With SevenNet-l3i5+D3(BJ) (machine-learned potential), we obtain for triclinic SnZrHf2S8 (space group P1, no. 1) an energy relative to the ordered P2 structure of -0.022 meV/atom.